Computed values

Calculations on a neutral arsenic-on-phosphorus antisite (As_P) (next to 4 Al) in ordered Al0.875Ga0.125P0.5As0.5 (Pmm2, #25) (supercell size: 32 atoms, reference: pure elements) with rSCAN (remark: doubtful: it includes the strain energy of another functional's geometry) yield a formation energy of 0.19 eV.
Calculations on a neutral vacancy on the molybdenum sublattice (V_Mo) (next to 6 Se) in MoSeTe (P-6m2, #187) (supercell size: 24 atoms, reference: pure elements) with RPBE (remark: doubtful: it includes the strain energy of another functional's geometry) yield a formation energy of 4.82 eV.
With optB88-vdW, we obtain for a neutral vacancy on the nitrogen sublattice (V_N) (next to 6 In) in ordered Sc0.6In0.4N (R-3m, #166) (supercell size: 30 atoms, reference: pure elements) (remark: doubtful: it includes the strain energy of another functional's geometry) a formation energy of 1.74 eV.
Calculations on a neutral vacancy on the selenium sublattice (V_Se) in a sheet of GeSb2SeTe3 (supercell size: 28 atoms, reference: pure elements) with DFT (PBEsol) (remark: doubtful: it includes the strain energy of another functional's geometry) yield a formation energy of 1.76 eV.
Calculations on a neutral C vacancy in TiNbAlC (P-6m2) (32-atom cell, from the pure elements) with DFT (PBEsol) yield a formation energy of 3.24 eV.
Calculations on a neutral vacancy on the zinc sublattice (V_Zn) in Pt2AgZn (Pmmm, #47) (+1% biaxial strain in the (100) plane ({100} in the parent tetragonal cell), 32-atom supercell, referenced to the pure elements) with DFT (PBEsol) yield a formation energy of 2.66 eV.
Calculations on a neutral H interstitial in Ni2B (I4/mcm) (24-atom cell, B-rich) with PW91 (remark: doubtful: it includes the strain energy of another functional's geometry) yield a formation energy of 0.32 eV.
With r2SCAN+rVV10, we obtain for a neutral vacancy on the nitrogen sublattice (V_N) (next to 4 Sc and 2 Y) in Y3Sc4InN8 (Pmmm, #47) (supercell size: 32 atoms, reference: pure elements) a formation energy of 4.03 eV.
With DFT (PBEsol), we obtain for a neutral magnesium-on-zinc antisite (Mg_Zn) in ordered Mg0.5Zn0.5O (R-3m, #166) (supercell size: 64 atoms, reference: pure elements) a formation energy of -2.84 eV.
With DFT (PBEsol), we obtain for a neutral vacancy on the phosphorus sublattice (V_P) in AlB2N2P (Imm2, #44) (supercell size: 30 atoms, reference: pure elements) a formation energy of -0.93 eV.
Calculations on neutral carbon in an interstitial position (C_i) in titanium nitride (titanium-rich, 32 atoms/cell) with DFT (PBE) (remark: doubtful: it includes the strain energy of another functional's geometry) yield a formation energy of 6.25 eV.
Calculations on a neutral vacancy on the carbon sublattice (V_C) (next to 2 Al, 2 Hf and 2 Zr) in HfZr2AlC4 (Pmmm, #47) (supercell size: 32 atoms, reference: pure elements) with PET-OMAD-S (machine-learned potential) yield a formation energy of -0.96 eV.
Calculations on a neutral vacancy on the selenium sublattice (V_Se) (site 2 of 3) in ordered MgS0.25Se0.75 (R3m, #160) (supercell size: 32 atoms, reference: pure elements) with AM05 (remark: doubtful: it includes the strain energy of another functional's geometry) yield a formation energy of 3.64 eV.
With MACE-MPA-0+D3(BJ) (machine-learned potential), we obtain for a neutral vacancy on the sulfur sublattice (V_S) (next to 1 Hg and 3 Mg) in ordered Mg0.5Hg0.5S (R3m, #160) (supercell size: 28 atoms, reference: pure elements) a formation energy of 2.69 eV.
With MACE-MPA-0 (machine-learned potential), we obtain for a neutral vacancy on the hafnium sublattice (V_Hf) in HfZrTiN3 (I4mm, #107) (supercell size: 30 atoms, reference: pure elements) a formation energy of 2.84 eV.
With MACE-MPA-0 (machine-learned potential), we obtain for a neutral vacancy on the vanadium sublattice (v_V) in CsVBr3 (P63/mmc, #194) (supercell size: 30 atoms, reference: pure elements) (remark: not the ground state) a formation energy of -0.21 eV.
With rev-vdW-DF2, we obtain for a neutral Mo vacancy in WMoTe4 (P-6m2) (24-atom cell, from the pure elements) (remark: doubtful) a formation energy of 2.94 eV.
Calculations on a neutral vacancy on the phosphorus sublattice (V_P) in In4N2PSb (P1, #1) (supercell size: 32 atoms, reference: pure elements) with r2SCAN+D3(BJ) (remark: doubtful: it includes the strain energy of another functional's geometry) yield a formation energy of 0.10 eV.
With r2SCAN+D3(BJ), we obtain for a neutral H interstitial in LiOH (P4/nmm) (48-atom cell, from the pure elements) a formation energy of 2.90 eV.
With DFT-LDA, we obtain for a neutral vacancy on the sulfur sublattice (V_S) (site 1 of 4) in TaMoS4 (P-3m1, #164) (supercell size: 36 atoms, reference: pure elements) (remark: doubtful: it includes the strain energy of another functional's geometry) a formation energy of 3.38 eV.
With DFT (PBE), we obtain for a neutral vacancy on the hafnium sublattice (V_Hf) (next to 2 S and 4 Se) in HfSSe (P2/m, #10) (supercell size: 24 atoms, reference: pure elements) (remark: doubtful: it includes the strain energy of another functional's geometry) a formation energy of 7.56 eV.
Calculations on a neutral vacancy on the nickel sublattice (V_Ni) in NiAsP (Pca21, #29) (supercell size: 24 atoms, reference: pure elements) with r2SCAN meta-GGA (remark: doubtful: it includes the strain energy of another functional's geometry) yield a formation energy of 4.02 eV.
Calculations on a neutral vacancy on the ruthenium sublattice (V_Ru) in Ru2Pt (Immm, #71) (platinum-rich, 27 atoms/cell) with PET-OMat-S (machine-learned potential) yield a formation energy of 2.27 eV.
Calculations on a neutral vacancy on the sulfur sublattice (V_S) in sphalerite (zinc sulfide) (sulfur-rich, 32 atoms/cell) with PET-OMat-S (machine-learned potential) yield a formation energy of 3.69 eV.